DFT results

| compound | symmetry | system | method | remark | result |
|---|---|---|---|---|---|
| AlCdSbS | R3m | Pm_{Cd}, in the growth that favours it most | r2SCAN+rVV10 with HSE06 band edges | - | E_form at the VBM (q = +1) 0.79 eV; E_form at the VBM (q = 0) 1.82 eV; E_form at the VBM (q = -1) 3.65 eV |
| Y8C3O | R-3m | - | r2SCAN+rVV10 | - | average volume per atom 22.0 Å³/atom |
| ordered Hf0.5Ti0.5O2(101) slab | I-4m2 | O termination above Ti, from the bulk band edges | r²SCAN | - | E_vac − E_CBM 5.36 eV |
| ZnTe | - | Ca migration by the interstitial mechanism, zinc-blende, charge +2 | r²SCAN | this method missed its lab check | migration energy for three-dimensional diffusion 1.37 eV |
| Ga5Mg2(100) slab | I4/mmm | MgGa termination above 3 Ga | r²SCAN | - | scalar surface stress ½ Tr f (positive if tensile) 0.5 N/m |
| Ag3SbSe2S2(100) slab | C2 | Ag termination above Se | r2SCAN+rVV10 | - | γ_surf 0.34 J/m² |
| BeZn3Te4 | P-43m | hole trapped by its own lattice distortion | r2SCAN+rVV10 | no self-trapped carrier was found | trapping energy E_trap 0.00 eV |
| Bi10Mo3O24 | C2 | Mo vacancy, site 4c at 0.13 0.96 0.93, in the growth that favours it most | r2SCAN with HSE06 band edges | further charges may be stable; From another starting structure this defect rearranged the whole cell, so a lower form exists, its energies are upper limits, and its levels may be wrong | E_form at the VBM (q = -6) 16.26 eV |
| Al6GaAuLa2(100) slab | P4mm | LaAuAl3 termination above LaGaAl3 and, on the other side, LaGaAl3 termination above LaAuAl3 | r²SCAN | - | γ_avg 1.10 J/m²; average tensile surface stress (τ_11 + τ_22)/2 1.6 N/m |
| AgPdSc2(100) slab | P4/mmm | half a layer of Sc termination above PdAg | r²SCAN | - | scalar surface stress ½ Tr f (positive if tensile) 0.6 N/m |
| ordered Ga0.25Al0.75N | Pmn21 | Mg_{Ga} | DD-RSH-CAM | further charges may be stable | acceptor ionization energy (-/0) 1.18 eV; (-/0) CTL below the CBM 4.56 eV |
| CsErSiS4 | P212121 | (011) surface, ending in S (out of 3 S) over half a plane of Er, S, Si, 2 S (out of 3 S) and Cs, from the bulk band edges | r2SCAN+rVV10 | 4f levels left out | E_vac − E_CBM 2.74 eV |
| NiMn3(10-10) slab | P63/mmc | MnNi termination above 2 Mn | r²SCAN | - | outward displacement of the outermost Mn atoms relative to the slab centre 0.03 angstrom; outward displacement of the outermost Ni atoms relative to the slab centre -0.35 angstrom |
| rock-salt SrO | Fm-3m | (100) surface, ending in SrO over SrO | r²SCAN | - | γ_surf 0.62 J/m² |
| Pd6LuNaO8 | Pm-3 | - | r²SCAN | - | calculated band-gap energy 0.00 eV |
| pyrochlore lutetium stannate | - | V_{Sn} | r2SCAN with HSE06 band edges | - | (4-/3-) CTL above the VBM 2.43 eV; (4-/3-) CTL below the CBM 1.99 eV |
| TaSn2 | Fddd | (010) surface, ending in half a plane of Ta2Sn2 over Sn | r²SCAN | - | γ_surf 1.22 J/m² |
| Ga2MgSiAs4 | I-42m | Li_{Mg}, in the growth that favours it most | r2SCAN with HSE06 band edges | further charges may be stable | E_form at the VBM (q = 0) 0.99 eV; E_form at the VBM (q = -1) 1.13 eV |
| MnPt2Cu | P4/mmm | (111) surface, ending in MnPt2Cu over MnPt2Cu | r²SCAN | - | local magnetic moment of the topmost Mn atoms 4.19 μB |
| Pb0.75Mn0.25Se | Fm-3m | random mixed crystal | r2SCAN+rVV10 | - | mixing energy per atom (ΔE_mix) 45.1 meV/atom; regular solution parameter Ω 0.481 eV per shared site; crystal density 7.69 g/cm^3; volume in excess of the Vegard's law prediction 1.5 % |
| zinc-blende GaP | F-43m | interstitial H next to interstitial H | r²SCAN | at or just beyond a band edge in HSE06 | (0/2+) CTL above the VBM -0.24 eV |
| ordered In0.875Al0.125P | F-43m | Er-on-In substitution, 24g site at (0.0, 0.25, 0.25), under growth conditions most favorable to the defect | r2SCAN+rVV10 with HSE06 band edges | - | E_form at the VBM (q = 0) 1.68 eV |
| Cu4Nb5Si4(110) slab | I4/m | Cu termination above NbCuSi | r²SCAN | - | work function 4.22 eV |
| Y2CaS4 | Pnma | V_{S}, site 4c at 0.03 0.25 0.88 | r2SCAN with HSE06 band edges | further charges may be stable | number of unpaired spins in charge state +2 0.00; number of unpaired spins in charge state +1 1 |